vdW-DF run on Bi4SSe5 (C2/m) (remark: doubtful: the gap is so narrow that the bands may be inverted) finished: directionally averaged hole effective mass (harmonic mean) = 0.657 m_e
HLE17 run on SrZn2O3 (Immm, #71) finished: directionally averaged hole effective mass (harmonic mean) = 1.245 m_e
r²SCAN run on NaBiF4 (sodium bismuth fluoride) (I41/amd, #141) finished: directionally averaged hole effective mass (harmonic mean) = 3.546 m_e
r2SCAN+SOC run on RaB2H6 (R3m, #160) finished: directionally averaged hole effective mass (harmonic mean) = 1.237 m_e
GGA-PBEsol run on KRhSe2 (R3m, #160) finished: directionally averaged hole effective mass (harmonic mean) = 1.296 m_e, modulus of rigidity (Hill average) = 29.26 GPa, E_VRH = 75.12 GPa, second-order elastic constant C11 = 115.5 GPa, second-order elastic constant C12 = 44.96 GPa
SCAN+rVV10 run on Al3As2Sb (Imm2, #44) (remark: doubtful) finished: directionally averaged hole effective mass (harmonic mean) = 0.244 m_e
PBEsol+D3(BJ) run on NaLaSeS (C2/m, #12) finished: directionally averaged hole effective mass (harmonic mean) = 0.790 m_e, NaLaSe2–NaLaS2 mixing energy (R-3m endmembers as reference) = 4.167 meV atom⁻¹
HSE run on Ba2TiMnO6 (Fm-3m, #225) (remark: not the ground state; doubtful) finished: directionally averaged hole effective mass (harmonic mean) = 1.093 m_e
GGA-PBEsol run on ordered GaP0.8As0.2 (I-4m2, #119) finished: directionally averaged hole effective mass (harmonic mean) = 0.184 m_e, modulus of rigidity (Hill average) = 51.04 GPa, E_VRH = 126.8 GPa, second-order elastic constant C11 = 159.3 GPa, second-order elastic constant C12 = 29.53 GPa
LDA run on NaIn2GaBr4 (P2/m, #10) finished: directionally averaged hole effective mass (harmonic mean) = 0.186 m_e
GGA-PBEsol run on KVBr4Cl2 (I-4m2, #119) finished: directionally averaged hole effective mass (harmonic mean) = 1.704 m_e, Γ-point frequency of the computational cell's topmost phonon branch = 366.2 cm⁻¹
WC run on NaAsS2 (Pm, #6) (remark: doubtful) finished: directionally averaged hole effective mass (harmonic mean) = 0.230 m_e
r²SCAN run on LuZn3InO6 (R3m, #160) finished: directionally averaged hole effective mass (harmonic mean) = 1.165 m_e
r2SCAN+D3(BJ) run on Zr2Sn3S7Se3 (P3m1, #156) finished: directionally averaged hole effective mass (harmonic mean) = 0.348 m_e, modulus of rigidity (Hill average) = 23.07 GPa, E_VRH = 56.85 GPa, second-order elastic constant C11 = 130.0 GPa, second-order elastic constant C12 = 31.92 GPa
GGA-PBEsol run on CaMgW2O8 (I-4, #82) (remark: doubtful) finished: directionally averaged hole effective mass (harmonic mean) = 1.922 m_e
LDA run on ordered MgS0.6Se0.4 (I-4m2, #119) (remark: doubtful) finished: directionally averaged hole effective mass (harmonic mean) = 1.143 m_e
GGA-PBEsol run on NaCu3TiS4 (P-43m) finished: directionally averaged hole effective mass (harmonic mean) = 0.760 m_e, modulus of rigidity (Hill average) = 13.95 GPa, E_VRH = 38.81 GPa, second-order elastic constant C11 = 98.15 GPa, second-order elastic constant C12 = 39.84 GPa
GGA-PBEsol run on Li3TaSe3S (Cm, #8) finished: directionally averaged hole effective mass (harmonic mean) = 1.324 m_e, modulus of rigidity (Hill average) = 8.65 GPa, E_VRH = 23.48 GPa, Poisson's ratio from the Hill-averaged bulk and shear moduli = 0.356, polycrystalline longitudinal sound velocity = 3.065 km/s
GGA-PBEsol run on InAl2SbAs2 (Cm, #8) finished: directionally averaged hole effective mass (harmonic mean) = 0.138 m_e, modulus of rigidity (Hill average) = 31.32 GPa, E_VRH = 80.02 GPa, Poisson's ratio from the Hill-averaged bulk and shear moduli = 0.278, Vickers hardness HV from an empirical formula = 4.729 GPa
optB88-vdW run on Sr2TeI2 (R-3m, #166) finished: directionally averaged hole effective mass (harmonic mean) = 0.635 m_e, modulus of rigidity (Hill average) = 9.19 GPa, E_VRH = 23.40 GPa, second-order elastic constant C11 = 36.96 GPa, second-order elastic constant C12 = 10.42 GPa
r²SCAN run on SrCaCdAsP (Cmc21) finished: directionally averaged hole effective mass (harmonic mean) = 0.373 m_e, Γ-point frequency of the computational cell's topmost phonon branch = 275.7 cm⁻¹
GGA-PBEsol run on Mg3SnSe4 (I-42m, #121) finished: directionally averaged hole effective mass (harmonic mean) = 0.712 m_e, second-order elastic constant C11 = 51.80 GPa, second-order elastic constant C12 = 39.91 GPa, second-order elastic constant C13 = 39.44 GPa, second-order elastic constant C33 = 48.45 GPa
GGA-PBEsol run on Fr2MoAgCl6 (Fm-3m, #225) finished: directionally averaged hole effective mass (harmonic mean) = 2.455 m_e, modulus of rigidity (Hill average) = 11.81 GPa, E_VRH = 31.71 GPa, second-order elastic constant C11 = 47.09 GPa, second-order elastic constant C12 = 26.86 GPa, second-order elastic constant C44 = 13.09 GPa
r2SCAN+D3(BJ) run on PoTeSe4 (C2, #5) finished: directionally averaged hole effective mass (harmonic mean) = 0.264 m_e, Γ-point frequency of the computational cell's topmost phonon branch = 204.4 cm⁻¹, TeSe2–PoSe2 mixing energy (C2 endmembers as reference) = 6.662 meV atom⁻¹